Simulation summary

compound  symmetry  system  functional  remark  result
Ba2Au2Sn  #71  (010) slab, 9.6 Å slab  BEEF-vdW  doubtful  density of states within about 0.2 eV of the Fermi level 0.359 states/eV per atom
inverse Heusler Mn2CoGe  #216  -  LDA  -  density of states within about 0.2 eV of the Fermi level 0.854 states/eV per atom; mean Fermi velocity 1.279 10⁵ m/s; spin polarisation near the Fermi level 92.68 %; largest spin moment on one atom 2.500 μB
Zr3NbN3  Cmcm  (110) surface, 12.6 Å film  r²SCAN+SOC  -  density of states within about 0.2 eV of the Fermi level 0.661 states/eV per atom
Ir4CuAl5  #123  (110) slab, 4.2 Å slab  r²SCAN  -  density of states within about 0.2 eV of the Fermi level 0.525 states/eV per atom
Ca2YAu2AgIn3  Amm2  -  GGA-PBEsol  doubtful  density of states within about 0.2 eV of the Fermi level 0.540 states/eV per atom
PuCoC2  #38  (010) slab, 9.0 Å slab  GGA-PBEsol  doubtful  density of states within about 0.2 eV of the Fermi level 1.825 states/eV per atom; spin polarisation near the Fermi level 89.96 %; largest spin moment on one atom 4.553 μB
BaMg2AgGa  #107  (100) slab, 4.7 Å slab  vdW-DF2  doubtful  density of states within about 0.2 eV of the Fermi level 0.808 states/eV per atom
MoRu6Al5  #71  (001) slab, 6.3 Å slab  r²SCAN+D3(BJ)  -  density of states within about 0.2 eV of the Fermi level 0.681 states/eV per atom
Hf3ZrC4  #123  (110) slab, 4.6 Å slab  GGA-PBEsol  -  density of states within about 0.2 eV of the Fermi level 0.138 states/eV per atom
HfV2P  #63  (100) slab, 6.7 Å slab  r²SCAN  -  density of states within about 0.2 eV of the Fermi level 0.880 states/eV per atom
FeSi2 (iron disilicide)  -  (110)-cut slab, ~8 Å thick, outermost Fe replaced by Mn  r²SCAN  -  density of states within about 0.2 eV of the Fermi level 0.497 states/eV per atom; spin polarisation near the Fermi level -52.01 %; largest spin moment on one atom 3.081 μB
CuZnBi  F-43m  -  HSE  -  density of states within about 0.2 eV of the Fermi level 0.267 states/eV per atom; mean Fermi velocity 11.60 10⁵ m/s
WMoGeSi3  #63  (010) slab, 11.9 Å slab  HSE  -  density of states within about 0.2 eV of the Fermi level 0.189 states/eV per atom
Zr2TiAu  P4/mmm  (110) surface, 4.4 Å film  vdW-DF  -  density of states within about 0.2 eV of the Fermi level 1.508 states/eV per atom
La2YSc  R3m  -  r²SCAN+SOC  -  density of states within about 0.2 eV of the Fermi level 1.435 states/eV per atom; mean Fermi velocity 2.236 10⁵ m/s
TiRu  -  (110)-cut slab, ~9 Å thick, outermost Ti replaced by Al  GGA-PBEsol  -  density of states within about 0.2 eV of the Fermi level 0.613 states/eV per atom